Simulation summary

Task: estimate the RPBE//r²SCAN+rVV10 result for a neutral Sb atom on Si's site in clean Si(001)-(2×1) under −1.5% biaxial strain (surface supercell of 2.29 nm²) (remark: r2SCAN+rVV10 missed its lab check; may include the trapping of the dopant's carrier; the reference's carrier lies at the surface, so it depends on that one's depth).
Answer: segregation energy from the ninth atomic layer to the second atomic layer (negative if favourable) -0.53 eV

Q: What does rev-vdW-DF2//r²SCAN+rVV10 give for a neutral Al atom on Si's site in clean Si(001)-(2×1) with a top layer of As (surface supercell of 2.36 nm²) (remark: r2SCAN+rVV10 missed its lab check)?
A: The segregation energy from the ninth atomic layer to the second atomic layer (negative if favourable) is -0.58 eV, the segregation energy from the ninth atomic layer to the third atomic layer (between the dimer rows) (negative if favourable) is -0.31 eV, the segregation energy from the ninth atomic layer to the fourth atomic layer (between the dimer rows) (negative if favourable) is -0.15 eV, the segregation energy from the ninth atomic layer to the fourth atomic layer (under a dimer row) (negative if favourable) is 0.19 eV and the segregation energy from the ninth atomic layer to the sixth atomic layer (negative if favourable) is -0.01 eV.

Q: What does rev-vdW-DF2//r²SCAN+rVV10 give for a neutral As atom on Si's site in clean Si(001)-(2×1) with a top layer of Ge (surface supercell of 2.36 nm²) (remark: r2SCAN+rVV10 missed its lab check; may include the trapping of the dopant's carrier; the reference's carrier lies at the surface, so it depends on that one's depth)?
A: The segregation energy from the ninth atomic layer to the second atomic layer (negative if favourable) is -0.52 eV.